Computed values

* TiSi2 (titanium disilicide) (space group Fddd, no. 70), In_Ti: optB86b-vdW on r2SCAN geometries (remark: not checked against measurements) dissolution energy of In with elemental bulk In and Ti as reference states 4.24 eV
* porous organosilicate glass (SiCOH) with two methyl groups to three Si (modelled as Si27C18O45H54), one H2 molecule, at one cell's lowest site, centred 2.7 Å from the nearest atom of the undisturbed glass, closest contact H to H 2.56 Å: rev-vdW-DF2 on r2SCAN+rVV10 geometries (remark: not checked against measurements; the glass is a bond-switching model) binding energy of the dissolved species in the host (free gas as zero, negative if bound) -0.10 eV
* densified amorphous SiO2 network, one NO molecule, lowest-energy site in one cell, centered 2.58 Å from the nearest atom of the pristine glass, shortest contact N–O 2.68 Å: rev-vdW-DF2 on r2SCAN+rVV10 geometries (remark: not checked against measurements; the glass is a bond-switching model; the search can miss sites where the gas takes an electron or reacts) binding energy of the dissolved species in the host (free gas as zero, negative if bound) -0.07 eV
* Cu atom inserted into amorphous LaAlO3, total cell charge 0, mean over cells of the lowest-energy site: r2SCAN+rVV10 on r2SCAN geometries (remark: not checked against measurements; a learned potential made the glass; charge or spin leaves the guest in some cells) E_sol vs. bulk Cu 2.44 eV, E_sol vs. isolated Cu atom -1.70 eV
* Ta2O5 in non-crystalline form, one He atom, lowest-energy site in one cell, centered 2.41 Å from the nearest atom of the pristine glass, shortest contact He–O 2.46 Å: rev-vdW-DF2 on r2SCAN+rVV10 geometries (remark: not checked against measurements; a learned potential made the glass) binding energy of the dissolved species in the host (free gas as zero, negative if bound) 0.06 eV
* interstitial La atom in amorphous SiOC with 9% C and no H, +3 charge state, Fermi level at the middle of the gap, averaged over supercells using the most stable site in each: r2SCAN+rVV10 on r2SCAN geometries (remark: not checked against measurements; the glass is a bond-switching model) E_sol vs. bulk La -0.52 eV, E_sol vs. isolated La atom -4.74 eV
* TiC (space group Fm-3m), interstitial Co: DFT-r2SCAN (remark: not checked against measurements) impurity formation energy of Co with μ_Co = E_bulk(Co) 5.61 eV
* V2N (divanadium nitride) (space group P-31m, no. 162), Cu_N, most stable of the symmetry-inequivalent sites, chemical-potential limits from the pure elements or the onset of spontaneous vacancies, other compounds neglected: optB86b-vdW on r2SCAN geometries (remark: not checked against measurements) solution energy of Cu under V-rich conditions, relative to bulk Cu 3.60 eV, solution energy of Cu under N-rich conditions, relative to bulk Cu 6.89 eV
* NiSi (nickel monosilicide) (space group Pnma, no. 62), Ru_Si: PBEsol on r2SCAN geometries (remark: not checked against measurements) dissolution energy of Ru with elemental bulk Ru and Si as reference states 2.69 eV
* Al3Sc (scandium trialuminide) (space group Pm-3m, no. 221), H_i, H at its most stable position, relative to H2 gas: RPBE on rescaled r2SCAN geometries (remark: not checked against measurements) solution energy without ZPE correction 0.81 eV, zero-point-corrected dissolution energy (zero-point term from r²SCAN) 0.86 eV
* TiAl3 (titanium trialuminide) (space group I4/mmm, no. 139), C_i, C in its ground-state site, adjacent to 4 Al and 2 Ti, diamond as the carbon reference state: RPBE on rescaled r2SCAN geometries (remark: not checked against measurements) solution energy without ZPE correction 0.42 eV
* an extra Co atom in amorphous SiOCN with 11% H, charge -1, Fermi level at mid-gap, mean over cells' lowest sites: DD-PBE0 on r2SCAN geometries (remark: not checked against measurements; the glass is a bond-switching model; an electronic state is unsure; this method may prefer other sites) E_sol vs. isolated Co atom -0.02 eV
* Li dissolved interstitially in a-Si:H with 10% H, +1 charge state, Fermi level at the middle of the gap, averaged over supercells using the most stable site in each: DFT-r2SCAN (remark: not checked against measurements; a learned potential made the glass; the glass settled further in some cells) E_sol vs. bulk Li -0.87 eV, E_sol vs. isolated Li atom -2.45 eV
* Mo atom inserted into amorphous HfAl2O5, +5 charge state, Fermi level at the middle of the gap, averaged over supercells using the most stable site in each: DD-PBE0 on r2SCAN geometries (remark: not checked against measurements; a learned potential made the glass) E_sol vs. isolated Mo atom -3.09 eV
* Mo2N (dimolybdenum nitride) (space group I4_1/amd, no. 141), Mn_Mo: optB86b-vdW on r2SCAN geometries (remark: not checked against measurements; the host's order may not be its lowest; the perfect host can distort, which makes this less sure; may not be converged with the cell's size) dissolution energy of Mn with elemental bulk Mn and Mo as reference states -0.06 eV
* TaC (tantalum carbide) (space group Fm-3m, no. 225), Mn_i: optB86b-vdW on r2SCAN geometries (remark: not checked against measurements) impurity formation energy of Mn with μ_Mn = E_bulk(Mn) 5.87 eV
* silicon oxycarbide (amorphous, 9 at% C, 0 at% H, model formula Si42C10O64), one Ne atom, lowest-energy site in one cell, centered 3 Å from the nearest atom of the pristine glass, shortest contact Ne–O 3.01 Å: r2SCAN+rVV10 (remark: not checked against measurements; the glass is a bond-switching model) binding energy of the dissolved species in the host (free gas as zero, negative if bound) -0.16 eV, zero-point energy correction to the solution energy 0.01 eV
* WC (tungsten carbide) (space group P-6m2, no. 187), Ni_W: optB86b-vdW on r2SCAN geometries (remark: not checked against measurements) dissolution energy of Ni with elemental bulk Ni and W as reference states 3.41 eV
* BPSG oxide with atomic ratios B/Si = 3/14 and P/Si = 2/14 (simulation cell Si28B6P4O75), one He atom, lowest-energy site in one cell, centered 3.08 Å from the nearest atom of the pristine glass, shortest contact He–O 3.08 Å: rev-vdW-DF2 on r2SCAN+rVV10 geometries (remark: not checked against measurements; the glass is a bond-switching model) binding energy of the dissolved species in the host (free gas as zero, negative if bound) -0.06 eV
* TiAlN2 (space group I4_1/amd, no. 141), Mn_N, atomically ordered alloy: optB86b-vdW on r2SCAN geometries (remark: not checked against measurements) defect formation energy of dissolved Mn, chemical potentials set by bulk Mn and N2 8.48 eV
* Ti2AlC (space group P6_3/mmc, no. 194), Cu_i: PBEsol on r2SCAN geometries (remark: not checked against measurements) impurity formation energy of Cu with μ_Cu = E_bulk(Cu) 0.31 eV
* Ti2CN (space group I4_1/amd, no. 141), Co_Ti, atomically ordered alloy: DFT-r2SCAN (remark: not checked against measurements) dissolution energy of Co with elemental bulk Co and Ti as reference states 4.34 eV
* Mo2C (space group Pbcn), Al on C's site, rich limits set by the pure elements or spontaneous vacancies, ignoring other compounds: DFT-r2SCAN (remark: not checked against measurements) solution energy of Al under Mo-rich conditions, relative to bulk Al 4.32 eV, solution energy of Al under C-rich conditions, relative to bulk Al 4.83 eV
* Rh (rhodium) (space group Fm-3m, no. 225), vacancy-trapped oxygen, O coordination: 3 Rh, incl. E_f(vacancy), O source: O2 gas: PBEsol on rescaled r2SCAN geometries (remark: not checked against measurements) solution energy without ZPE correction 1.63 eV, zero-point-corrected dissolution energy (zero-point term from r²SCAN) 1.66 eV
* organosilicate glass (SiCOH) with 25% of its bridges as Si-CH2-Si (Si32C16O48H32 model), one H2O molecule, lowest-energy site in one cell, centered 2.26 Å from the nearest atom of the pristine glass, shortest contact H–O 1.95 Å: r2SCAN on r2SCAN+rVV10 geometries (remark: not checked against measurements; the glass is a bond-switching model) binding energy of the dissolved species in the host (free gas as zero, negative if bound) -0.43 eV
* TiAl (space group P4/mmm), F trapped at a vacancy of Al, F next to 4 Ti, including the vacancy's formation, F taken from HF with release of H2, removed Al referred to the pure element: r2SCAN+rVV10 on rescaled r2SCAN geometries (remark: not checked against measurements; run without spin, though r2SCAN would give the crystal moments) solution energy without ZPE correction 1.77 eV, zero-point-corrected dissolution energy (zero-point term from r²SCAN) 1.71 eV
* single In atom inserted into an amorphous SiN:H network with 20 at.% H, +3 charge state, Fermi level at the middle of the gap, averaged over supercells using the most stable site in each: DD-PBE0 on r2SCAN geometries (remark: not checked against measurements; the glass is a bond-switching model; the guest binds to a flaw of the glass in some cells) E_sol vs. isolated In atom 2.33 eV
* one Ru interstitial in FSG (SiOF) with 7% F, +2 charge state, Fermi level at the middle of the gap, averaged over supercells using the most stable site in each: r2SCAN+rVV10 on r2SCAN geometries (remark: not checked against measurements; the glass is a bond-switching model) E_sol vs. bulk Ru 6.53 eV, E_sol vs. isolated Ru atom -0.14 eV
* Mo atom inserted into amorphous HfSiO4, total cell charge 0, mean over cells of the lowest-energy site: PBEsol on r2SCAN geometries (remark: not checked against measurements; a learned potential made the glass; charge or spin leaves the guest in some cells) E_sol vs. bulk Mo 4.48 eV, E_sol vs. isolated Mo atom -2.64 eV
* WN (space group Pm-3m), Mo on W's site: PBEsol on r2SCAN geometries (remark: not checked against measurements) dissolution energy of Mo with elemental bulk Mo and W as reference states -0.04 eV
* Mo (molybdenum) (space group Im-3m, no. 229), Ru_Mo: RPBE on r2SCAN geometries (remark: not checked against measurements) impurity formation energy of Ru with μ_Ru = E_bulk(Ru) 0.59 eV
* hydrogenated amorphous carbon with 36 atomic percent hydrogen (simulated as C96H54), one Kr atom, lowest-energy site in one cell, centered 2.65 Å from the nearest atom of the pristine glass, shortest contact Kr–H 2.71 Å: r2SCAN on r2SCAN+rVV10 geometries (remark: not checked against measurements; the glass is a bond-switching model) binding energy of the dissolved species in the host (free gas as zero, negative if bound) 0.02 eV